{"formula": "tetragonal perovskite PbTiO3", "case": "rhodium-for-lead substitution (Rh_Pb)", "xc": "r2SCAN meta-GGA", "minimum Rh–O interatomic distance in charge state 0 [Å]": 2.03, "off-centre displacement of the Rh atom at charge 0 [Å]": 1.69, "minimum Rh–O interatomic distance in charge state -1 [Å]": 2.04, "off-centre displacement of the Rh atom at charge -1 [Å]": 1.58}
{"formula": "Cu2O", "sg": "Pn-3m", "case": "rhodium-for-copper substitution (Rh_Cu)", "xc": "DD-RSH-CAM", "remark": "this charge state isn't settled", "minimum Rh–O interatomic distance in charge state +2 [Å]": 2.02, "off-centre displacement of the Rh atom at charge +2 [Å]": 0.13, "minimum Rh–O interatomic distance in charge state +1 [Å]": 1.99, "off-centre displacement of the Rh atom at charge +1 [Å]": 0.14, "minimum Rh–O interatomic distance in charge state 0 [Å]": 1.99, "off-centre displacement of the Rh atom at charge 0 [Å]": 0.00}